Simulation summary

NH3(ads) → NH2(ads) + H(ads) on Mo(110) at a CO precoverage of 7.1 nm⁻², surface cell area 1.12 nm² by r²SCAN+rVV10//rev-vdW-DF2 (remark: not checked against measurements) -> ΔE of reaction with adsorbates at infinite separation -0.40 eV
bond scission of adsorbed AlHCl that gives AlCl* and H* on ruthenium (0001) by rev-vdW-DF2 (remark: this method puts whole depositions too far uphill) -> ΔE of reaction with adsorbates at infinite separation -0.08 eV